We ran r²SCAN+SOC on a (10-10)-oriented Ti6SnSb2 surface (space group #189) (12.4 Å film) and found that its work function Φ is 3.85 eV.